Calculated properties

Within PET-MAD-S 1.6 (machine-learned potential), AgBa₂ClO₂ (R-3m) is found to have a V/N of 26 Å³ per atom.